Task: estimate the r2SCAN+rVV10 result for IrCd7In16Ge8As32 (Fmm2, #42).
Answer: energy of formation -0.2 eV per atom